SevenNet-0 (machine-learned potential) gives Sc3Ga2N5(100) (C2/m, No. 12) (t_film = 10.4 Å) a surface energy σ of 1.30 J m⁻².